First-principles data

polar o-phase (Pca21) HfO$_{2}$ (111) film with 5 layers of metal ions and vacuum on both sides, polar axis [001], (1×2) surface cell of 90 Å² with 1 × (F⁻ adsorbed on the P+ surface, F substituted for O on the P− surface); LDA on r²SCAN+rVV10 geometries (remark: not checked against measurements; includes the effect of the field from its faces' net charge); slab excess energy over the bulk crystal and isolated HF and H$_{2}$O at 0 K, divided by the combined area of both faces 1.315 J/m²; E$_{form}$ referenced to monoclinic P21/c bulk and free molecular HF and H$_{2}$O at 0 K 417.3 meV per cation; surface charge-pair formation energy E$_{f}$ with respect to the clean film (per pair, HF in, H$_{2}$O out, favorable if negative) -3.964 eV